crystal  symmetry  system  functional  remark  result
La2MgPt2Zn3  Cm  (100) surface, ending in La over MgZn and, on the other side, ending in La over 2 Zn  DFT (r2SCAN)  -  surface energy γ̄ (mean of top and bottom surfaces) 1.01 J m-2; half the trace of the mean surface stress tensor (tensile positive) 0.8 N/m
PtLa2BaO5  P4/mbm  platinum vacancy defect, in the growth limit that most favours this defect  r²SCAN with HSE06 band edges  further charges may be stable  formation energy (EF = Eg/2) 0.03 eV
6H-SiC  P63mc  C vacancy, site 2b at 1/3 2/3 0.04  DD-RSH-CAM  further charges may be stable  E_ZPL (hole capture, initial charge +1) 1.89 eV; reorganization energy for hole capture by the q = +1 defect 0.59 eV; average phonon energy ⟨ħω⟩ for hole trapping at a defect of charge +1 64 meV; lower limit of the Huang-Rhys parameter for hole capture at q = +1 9.2; classical activation energy for non-radiative capture of a hole by the defect with charge +1 0.72 eV; PL peak position for radiative hole capture by the +1 charge state 1.31 eV
(10-12)-oriented SnAuSm surface  P63mc  terminated by Sn over Sm2Au  DFT (r2SCAN)  -  workfunction 4.0 eV
HfCu2Se3  C2/m  hafnium vacancy defect, in the growth limit that most favours this defect  r²SCAN with HSE06 band edges  further charges may be stable  formation energy in the 0 charge state with the Fermi level at the valence band maximum 2.25 eV; formation energy in the -3 charge state with the Fermi level at the valence band maximum 3.97 eV; formation energy in the -4 charge state with the Fermi level at the valence band maximum 5.68 eV
RhNiSr6  C2/m  -  r²SCAN+rVV10  -  net magnetic moment μ 0.0 μB per atom
(100)-oriented PdGd2BaO5 surface  P4/mbm  terminated by Gd over 2 O, from the bulk band edges  DFT (r2SCAN)  -  ionization potential 4.0 eV
SrGa2Ge2O8  P21/c  Al on Ge's site, site 4e at 0.06 0.08 0.74  r²SCAN with HSE06 band edges  further charges may be stable  PL band width W(300 K) for electron capture by the 0 state 0.72 eV
(001)-oriented Gd3BO3S3 surface  P-1  terminated by S over S and Gd  DFT (r2SCAN)  -  magnetization integrated within the sphere around each topmost Gd atom 6.90 μ_B
CoNi3Si4  P21/m  (100) surface, ending in half a plane of Si over Si and CoNi and, on the other side, ending in half a plane of Si over 2 Ni  DFT (r2SCAN)  -  surface energy γ̄ (mean of top and bottom surfaces) 2.49 J m-2; half the trace of the mean surface stress tensor (tensile positive) 2.4 N/m
YHf2N3  P-3m1  -  DFT (r2SCAN)  -  formation enthalpy -1.9 eV per atom
Ir2Si  Pnma  dilute B solute on Si's site  DFT (r2SCAN)  with a chemical potential of -1.7 eV for the replaced atom  heat of solution ΔH_sol from the pure element 0.27 eV
Mg2B2O5  P-1  neutral oxygen vacancy defect, O-rich chemical potentials, position 2i, (x, y, z) = (0.06, 0.86, 0.3)  DFT (r2SCAN)  -  formation energy before relaxation 7.09 eV; change in net magnetic moment 0.0 μ_B
Cd2GeSiAs4  I-4  arsenic vacancy defect, in the growth limit that most favours this defect  r²SCAN+rVV10 with HSE06 band edges  -  formation energy (EF = Eg/2) 1.88 eV
NbInO4  C2/m  indium interstitial  r²SCAN with HSE06 band edges  further charges may be stable  PL band width W(300 K) for electron capture by the +2 state 0.67 eV
fergusonite TaLuO4  C2/c  interstitial hydrogen atom  r²SCAN with HSE06 band edges  -  transition level (-1/+1) above Ev 4.03 eV; transition level (-1/+1) below Ec 1.69 eV